Calculations on WSe₂, 6 layers, AbA CaC AbA BcB CaC AbA stacking (stacking notation starts at the bottom, capitals mark anions) with r2SCAN+rVV10 (remark: not checked against measurements) yield a mean electrostatic potential at layer 5's atoms minus layer 4's (from the bottom) of -49.1 mV, an electron transfer upward from layer 4 to layer 5 of 1.45 ×10¹² cm⁻², a mean electrostatic potential at layer 6's atoms minus layer 5's (from the bottom) of -54.6 mV and an electron transfer upward from layer 5 to layer 6 of 1.49 ×10¹² cm⁻².